Calculated properties

| formula | system | method | remark | result |
|---|---|---|---|---|
| clean Cu2O(111) surface | surface Cu atom (bonded to O, and to Cl of the adsorbate; 0.6 Å below the adsorbate-free surface's top heavy atom) beside reacted HCl (split into Cl (on Cu) and H (on O)), θ = 0.81 nm⁻² | PBEsol ΔSCF on r2SCAN+rVV10 geometries | its lab check passed, but had no case like this; another termination may be more stable; the surface is metastable, as it has a lower form; includes a rearrangement of the slab; other products may be lower; less sure for a transition metal in a compound | Cu 2p3/2 CLS relative to the substrate component 0.24 eV |
| adsorbate-free Mo (110) facet | Cu atom (in C10H14CuO4; bonded to O and C, and to 3 Mo of the surface) of the adsorbed product of the step Cu(acac)2 → Cu(acac)* + acac*, θ = 0.89 nm⁻² | r2SCAN ΔSCF on r2SCAN+rVV10 geometries | not checked against measurements; the product may have lower forms; less sure for a transition metal in a compound | core-level Cu 2p3/2 binding-energy shift (relative to Cu bonded to 2 O and 2 C in gaseous Cu(hfac)(vtms), after adding the adsorbate-free surface's work function) -2.33 eV; initial-state part of the Cu 2p3/2 shift (relative to Cu bonded to 2 O and 2 C in gaseous Cu(hfac)(vtms), after adding the adsorbate-free surface's work function) 0.16 eV; final-state (screening) part of the Cu 2p3/2 shift (relative to Cu bonded to 2 O and 2 C in gaseous Cu(hfac)(vtms), after adding the adsorbate-free surface's work function) -2.49 eV |